DFT results

formula  space group  system  method  density of electronic states g(E) within roughly 0.4 eV on either side of the Fermi level [states/eV per atom]
ThSi2-type yttrium disilicide  -  -  r²SCAN-L  0.441
tetragonal MgAu2Sn  P4/mmm  Li_{Au}, 1 in every 16 substituted  DFT (LDA)  0.347